Crystal & Space group & Method & Remark & Result & experimental value \\
\hline
cubic CaSiF6 & Fm-3m, no. 225 & AM05 & - & Poisson's ratio (Hill average) 0.311; longitudinal speed of sound in a polycrystal 6.462 km/s; transverse speed of sound in a polycrystal 3.385 km/s; elastic Debye temperature 452.7 K & - \\
cubic YAu5 & F-43m, no. 216 & r2SCAN meta-GGA & - & Poisson's ratio (Hill average) 0.413; longitudinal speed of sound in a polycrystal 3.288 km/s; transverse speed of sound in a polycrystal 1.265 km/s; elastic Debye temperature 158.8 K & - \\
cubic TaRhNi4 & F-43m, no. 216 & DFT (PBEsol) & - & Poisson's ratio (Hill average) 0.295; longitudinal speed of sound in a polycrystal 5.941 km/s; transverse speed of sound in a polycrystal 3.202 km/s; elastic Debye temperature 467.4 K & - \\
cubic Mg2Sc6O & Fm-3m, no. 225 & HSE06 hybrid DFT & - & Poisson's ratio (Hill average) 0.213; longitudinal speed of sound in a polycrystal 6.554 km/s; transverse speed of sound in a polycrystal 3.955 km/s; elastic Debye temperature 472.2 K & - \\
Sr2CdTeO6 & Fm-3m & DFT (PBEsol) & - & Poisson's ratio (Hill average) 0.342; longitudinal speed of sound in a polycrystal 5.610 km/s; transverse speed of sound in a polycrystal 2.752 km/s; elastic Debye temperature 382.7 K & - \\
cubic YScF6 & Fm-3m, no. 225 & DFT-LDA & - & Poisson's ratio (Hill average) 0.327 & - \\
cubic MgHf3N4 & Pm-3m, no. 221 & HSE06 hybrid DFT & - & Poisson's ratio (Hill average) 0.212; longitudinal speed of sound in a polycrystal 6.711 km/s; transverse speed of sound in a polycrystal 4.058 km/s; elastic Debye temperature 595.8 K & - \\
Cu3PdNi4 & R-3m & DFT (PBEsol) & - & Poisson's ratio (Hill average) 0.325; longitudinal speed of sound in a polycrystal 5.597 km/s; transverse speed of sound in a polycrystal 2.848 km/s; elastic Debye temperature 423.5 K & - \\
antifluorite Mg2Ge & Fm-3m & r2SCAN meta-GGA & - & Poisson's ratio (Hill average) 0.158; longitudinal speed of sound in a polycrystal 6.273 km/s; transverse speed of sound in a polycrystal 3.997 km/s; elastic Debye temperature 471.2 K & Debye temperature 363 K (300 K) \\
AlSbO4 & I-4 & r2SCAN meta-GGA & doubtful: two programs disagree under PBEsol & Poisson's ratio (Hill average) 0.218 & - \\
tetragonal SrZnAsF & P4/nmm, no. 129 & DFT (PBEsol) & doubtful & Poisson's ratio (Hill average) 0.268; transverse speed of sound in a polycrystal 2.447 km/s; elastic Debye temperature 305.2 K & - \\
zincblende Si0.5Ge0.5 & - & r2SCAN meta-GGA & - & Poisson's ratio (Hill average) 0.198; Vickers hardness (empirical estimate) 9.710 GPa; longitudinal speed of sound in a polycrystal 6.591 km/s; transverse speed of sound in a polycrystal 4.047 km/s; elastic Debye temperature 479.7 K & - \\